First-principles data

Compound	Symmetry	Case	Functional	Remark	Result
polar orthorhombic (Pca21) Hf0.5Zr0.5O2 with Y on 6.25% of the cation sites and compensating vacancies on 1.56% of the O sites	-	(111) film at -1% biaxial strain, one quasi-random Hf15Zr15Y2O63 cell, lowest unconstrained path found for polarization reversal in 32 formula units	DFT (LDA)	not checked against measurements; its saddle is one of uniform reversal	polarization switching barrier 36.4 meV per formula unit
the gas-phase ion-pair formation e⁻ + CH2FCHF2 → CHF2CH2⁺ (rearranged) + F⁻ + e⁻	-	parent molecule: 1,1,2-trifluoroethane	B2GP-PLYP-D3(BJ)//ωB97X-D3(BJ)	not checked against measurements	E$_{th}$ (thermochemical, 0 K) 8.88 eV
gas-phase ion-pair formation e⁻ + Mg(thd) → Mg⁺ + thd⁻ + e⁻	-	thd: 2,2,6,6-tetramethyl-3,5-heptanedionato	ωB97M-V//ωB97X-D3(BJ)	not checked against measurements	E$_{th}$ (thermochemical, 0 K) 8.05 eV
gas-phase reaction cyclo[C(CH2CH3)CH2CH2CH2CH] → cyclo[C(CH2)CH2CH2CH2CH] + CH3	-	-	rev-vdW-DF2//PBE0-D3(BJ)	-	heat of reaction, ΔH, at 298 K 300.5 kJ/mol
CHC adlayer on the Si/Ti-terminated C54-TiSi$_2$(131) surface (a < b < c)	-	slab area 1.11 × 10⁻¹⁴ cm² per cell	rev-vdW-DF2	-	work function Φ at 4.5 nm⁻² 4.33 eV; mean net charge per adsorbate from Bader analysis, coverage 4.5 per nm² -1.87 e; work function Φ at 5.4 nm⁻² 4.32 eV; mean net charge per adsorbate from Bader analysis, coverage 5.4 per nm² -1.83 e
reaction Rh(chd)* + O* → Rh(cyclo[CH2CHCHCHCHCH])* + OH* on Rh(111)	-	chd: 1,3-cyclohexadiene	r2SCAN+rVV10//rev-vdW-DF2	the same calculation in rev-vdW-DF2 missed its lab check; the slab's lower magnetic state isn't used	reaction barrier referenced to the separately adsorbed reactants 1.04 eV
OH-terminated α-cristobalite SiO$_2$(101) bearing 4.9 single Si–OH groups per square nanometer	-	surface O atom (bonded to Si, and to Hf of the adsorbate; 0.3 Å below the adsorbate-free surface's top heavy atom) beside the adsorbed product of the step O-HfCl3* + H2S → O-HfCl2(SH)* + HCl (earlier: HfCl4 binds at O-H and loses Cl as HCl), adsorbate coverage of 0.61 per nm²	HSE06 ΔSCF on r2SCAN+rVV10 geometries	its lab check passed, but had no case like this; the product may have lower forms	O 1s core-electron binding energy (CEBE) from the adsorbate-free substrate's vacuum level on a scale anchored to one measured line 537.15 eV; E$_B$(O 1s) − E$_B$(substrate O 1s) -0.80 eV
clean monoclinic HfO$_2$($\bar{1}$11) surface	-	surface O atom (bonded to 2 Hf, and to C of the adsorbate; level with the adsorbate-free surface's top heavy atom) beside intact adsorbed acetylacetone (enol), adsorbate coverage of 0.76 per nm²	HSE06 ΔSCF on r2SCAN+rVV10 geometries	its lab check passed, but had no case like this; at best metastable, as a reacted form is lower	O 1s core-electron binding energy (CEBE) from the adsorbate-free substrate's vacuum level on a scale anchored to one measured line 536.53 eV; E$_B$(O 1s) − E$_B$(substrate O 1s) 1.05 eV
gas-phase dissociative electron attachment e⁻ + AsH2(NEtMe) → AsH(NEtMe)⁻ + H	-	-	r2SCAN-D4//ωB97X-D3(BJ)	not checked against measurements	E$_{th}$ (thermochemical, 0 K) 1.86 eV
amorphous indium gallium oxide (2:1 In:Ga) with one O replaced by F	-	site: O, original coordination: 2 Ga (1.92, 1.94 Å) + 1 In (2.06 Å), Fermi level: CBM, reference states: ½F$_2$ and ½O$_2$	HISS	a learned potential made the glass; not checked against measurements; one site in one model	E$_f$ (q = -1) 0.60 eV
the gas-phase reaction Ir(acac)3 → Ir(acac)2(CH3) + CH3C(O)CHCO	-	acac: acetylacetonate	ωB97M(2)//PBE0-D3(BJ)	not checked against measurements	heat of reaction, ΔH, at 298 K 227.0 kJ/mol
orthorhombic scandium copper silicide Sc$_3$Cu$_4$Si$_4$	Immm	crystal structure from r²SCAN, cell edges a, b, c in order of increasing length	r2SCAN + Boltzmann transport with a constant mean free path	this method missed its lab check; a component's sign depends on the scattering that is assumed; so anisotropic that a polycrystal's value can lie far from the mean	ordinary R$_H$ (B ∥ a, B → 0, 295 K) 7.70 ×10⁻¹⁰ m³/C; ordinary R$_H$ (B ∥ b, B → 0, 295 K) 1.20 ×10⁻¹⁰ m³/C; low-field ordinary Hall coefficient R$_H$ at 295 K for B ∥ c 12.5 ×10⁻¹⁰ m³/C; ordinary Hall coefficient R$_0$ in the weak-field limit at 295 K, averaged over directions (negative for electron-like carriers) 7.14 ×10⁻¹⁰ m³/C
the gas-phase reaction [BiF3]2 → 2 BiF3	-	-	ωB97M-V//PBE0-D3(BJ)	not checked against measurements	ΔH$_{diss}$(298 K) 80.8 kJ/mol; free energy change ΔG for the reaction at 298 K, 1 bar 35 kJ/mol; free energy change ΔG for the reaction at 500 K, 1 bar 1 kJ/mol; free energy change ΔG for the reaction at 700 K, 1 bar -32 kJ/mol
gaseous Ir(CO)(NO)⁺	-	doublet, cation of: carbonyl(nitrosyl)iridium	ωB97X-D3(BJ)	-	Hirshfeld charge on Ir 0.48 e; charge on the carbonyl ligand from Hirshfeld population analysis 0.23 e; Hirshfeld charge on the nitrosyl ligand 0.29 e; Ir Hirshfeld spin population 1.20; Hirshfeld ρ$_s$(CO ligand) 0.03; Hirshfeld spin population on the nitrosyl ligand -0.23
clean Si(100)-p(2×2) with buckled dimers	-	surface Si atom (bonded to 3 Si, and to O of the adsorbate; 0.3 Å below the adsorbate-free surface's top heavy atom) beside intact adsorbed AlMe2(OiPr), adsorbate coverage of 0.85 per nm²	r2SCAN ΔSCF on r2SCAN+rVV10 geometries	its lab check passed, but had no case like this; at best metastable, as a reacted form is lower	Si 2p3/2 core-electron binding energy (CEBE) from the adsorbate-free substrate's vacuum level on a scale anchored to one measured line 105.12 eV; E$_B$(Si 2p3/2) − E$_B$(substrate Si 2p3/2) 0.87 eV; initial-state Si 2p3/2 chemical shift referenced to the substrate signal 0.66 eV; Si 2p3/2 final-state shift vs. the substrate line 0.21 eV
O at an interstitial site in amorphous In-Zn oxide (In:Zn = 1:5 at. ratio)	-	charge 0, as a peroxide ion, with O bonded to In at 2.19 Å, Zn at 2.32 Å, and O bonded to Zn at 1.99 Å, Zn at 2.02 Å, In at 2.34 Å	DFT-r2SCAN	a learned potential made the glass; the holes would rather be in the valence band	bond length d(O-O) 1.507 Å; highest harmonic frequency from a partial Hessian of the defect atoms only 800 cm^-1; Bader charge averaged over those O atoms -0.71 e